| Crystal | Space group | Case | Theory | Surface energy σ [J m-2] |
|---|---|---|---|---|
| AlZnAsTe | R3m, No. 160 | (01-18) face | r²SCAN+rVV10 | 0.66 |